{"compound": "Al3Ni", "space_group": "#62", "system": "Ni excess of 0.2 at.%", "method": "PBEsol + dilute-defect thermodynamics", "remark": "the same calculation in r2SCAN missed its lab check on diffusion in compounds; a lower path may exist", "Q_eff (E_f + Em) for diffusion via Ni vacancies, ∥ a, 300 °C [eV]": 4.47, "total effective activation energy Qa for diffusion parallel to the a axis by the Al antisite/vacancy defect pair at 300 °C, sum of formation and migration terms [eV]": 7.25, "total effective activation energy Qa for diffusion parallel to the a axis by the Ni antisite/vacancy defect pair at 300 °C, sum of formation and migration terms [eV]": 2.14}
{"compound": "Ni2Si", "space_group": "Pnma", "system": "0.2 at.% excess Si", "method": "PBEsol + dilute-defect thermodynamics", "remark": "the same calculation in r2SCAN missed its lab check on diffusion in compounds", "Q_eff (E_f + Em) for diffusion via Ni vacancies, ∥ a, 300 °C [eV]": 1.51, "total effective activation energy Qa for diffusion parallel to the a axis by the Si antisite/vacancy defect pair at 300 °C, sum of formation and migration terms [eV]": 1.33, "apparent activation energy of a-axis diffusion by the Ni interstitial mechanism at 300 °C, including defect formation and migration [eV]": 4.42, "apparent activation energy of a-axis diffusion by the Si interstitial mechanism at 300 °C, including defect formation and migration [eV]": 3.59}
{"compound": "nickel disilicide", "space_group": "#225", "system": "Si excess of 0.2 at.%", "method": "r²SCAN + dilute-defect thermodynamics", "remark": "this method missed its lab check on diffusion in compounds; which defect holds an off-stoichiometry is unsure", "Q_eff (E_f + Em) for diffusion via Ni vacancies at 300 °C [eV]": 2.28, "Q_eff (E_f + Em) for diffusion via Si vacancies at 300 °C [eV]": 2.30, "Q_eff (300 °C, Ni antisite-vacancy pair, formation + migration) [eV]": 4.85, "Q_eff for diffusion via divacancies at 300 °C, E_f + Em [eV]": 2.62, "Ea = E_f + Em for diffusion by the Ni interstitial mechanism at 300 °C, effective value [eV]": 5.14, "Ea = E_f + Em for diffusion by the Si interstitial mechanism at 300 °C, effective value [eV]": 4.36}
{"compound": "nickel monosilicide", "space_group": "#62", "system": "Si excess of 0.2 at.%", "method": "RPBE + dilute-defect thermodynamics", "remark": "the same calculation in r2SCAN missed its lab check on diffusion in compounds; a lower path may exist", "Ea,eff for V_Ni-mediated diffusion along [001] at 300 °C (formation + migration) [eV]": 2.39, "total effective activation energy Qc for diffusion parallel to the c axis by the Ni antisite/vacancy defect pair at 300 °C, sum of formation and migration terms [eV]": 7.66, "total effective activation energy Qc for diffusion parallel to the c axis by the Si antisite/vacancy defect pair at 300 °C, sum of formation and migration terms [eV]": 1.99, "total effective activation energy along c for diffusion by vacancy pairs (divacancies) at 300 °C, formation plus migration [eV]": 3.09}